DFT results

Calculations on La2FeHfS6 (space group Fm-3m) with MS2 yield a computed smallest direct gap of 1.126 eV. Calculations on Ge3CO8 (space group C2) (on the lattice of Si3CO8) with DFT (PBE) yield a computed smallest direct gap of 3.458 eV. With PBEsol+U, we obtain for HfZrTiO6 (space group P3m1) a computed smallest direct gap of 2.412 eV. With GLLB-SC, we obtain for Hf2ZrGeSi2N8 (space group C2) a computed smallest direct gap of 3.574 eV. With DFT (PBE), we obtain for HfZrTi2O8 (space group C2/m) a computed smallest direct gap of 2.194 eV. With HSE06@PBE, we obtain for ordered WS1.5Se0.5 (space group P3m1) (at 1.5 GPa) a computed smallest direct gap of 1.954 eV. Calculations on diamond cubic Si (space group Fd-3m) with PBE0 yield a computed smallest direct gap of 4.010 eV. Experimentally, it has a smallest direct gap of 3.4 eV (298 K, at Γ). With HSE06@PBE, we obtain for WMoSSe3 (space group P3m1) (+3% biaxial strain in the (0001) plane, other dimensions held) a computed smallest direct gap of 1.459 eV. With DFT (PBE), we obtain for LiTaO3 (space group C2/c) (-2% biaxial strain in the (100) plane) a computed smallest direct gap of 4.137 eV. Measurements on unstrained LiTaO3 (R3c) find a smallest direct gap of 4.9 eV (298 K). With HSE06@PBE, we obtain for LiZnPO4 (space group I-4) a computed smallest direct gap of 7.098 eV. With PBE0@PBE, we obtain for M'-LuTaO4 a computed smallest direct gap of 7.058 eV. With GW (G₀W₀@LDA), we obtain for InGaP2 (space group P3m1) (+1.2% biaxial strain in the (0001) plane) a computed smallest direct gap of 1.137 eV. When unstrained Ga0.5In0.5P (alloy, F-43m) is measured, the band gap is 1.9 eV (298 K, direct, random alloy (disordered Ga/In)). Calculations on Li2AgCl3 (space group Immm) (+2.4% biaxial strain in the (100) plane, other dimensions held) with hybrid DFT (HSE06) yield a computed smallest direct gap of 5.083 eV. Calculations on ZnSnO3 (space group R3c) (-0.75% uniaxial strain along [0001]) with DFT (PBE) yield a computed smallest direct gap of 1.081 eV. Measurements on unstrained ZnSnO3 (R3c) find a band gap of 3.4 eV. Calculations on Sc5In2N7 (space group C2/m) (+0.8% biaxial strain in the (010) plane) with DFT-LDA yield a computed smallest direct gap of 0.802 eV. Calculations on zinc-blende BeO (+1.6% biaxial strain in the (111) plane) with GW (G₀W₀@PBE) yield a computed smallest direct gap of 9.685 eV. Experiment gives unstrained BeO (P63mc) a band gap of 10.6 eV. Calculations on an isolated sheet of ordered W0.5Mo0.5Te2 (+0.8% biaxial strain in its plane) with HSE06@PBE yield a computed smallest direct gap of 1.613 eV. With GW (G₀W₀@PBE), we obtain for Hg2ZnSe3 (space group C2) a computed smallest direct gap of 1.390 eV. With hybrid DFT (HSE06), we obtain for 3C-SiC (space group F-43m) (+1.2% uniaxial strain along [110]) a computed smallest direct gap of 5.903 eV. When unstrained SiC (cubic, F-43m) is measured, the smallest direct gap is 6.0 eV (300 K). With optB88-vdW, we obtain for ordered Mg0.5Cd0.5Te (space group P3m1) (at 8 GPa) a computed smallest direct gap of 1.875 eV. With HSEsol, we obtain for Ge2SnTiO6 (space group R3m) a computed smallest direct gap of 2.943 eV. Calculations on B2 RbCl (+1.2% uniaxial strain along [110]) with HSE06@PBE yield a computed smallest direct gap of 6.489 eV. Measurements on unstrained RbCl (Fm-3m) find a band gap of 8.29 eV. Calculations on Si3CO8 (space group C2) with DFT (PBEsol) yield a computed smallest direct gap of 5.832 eV. With hybrid DFT (HSE06), we obtain for HfZr2GeO8 (space group Pmm2) a computed smallest direct gap of 2.280 eV.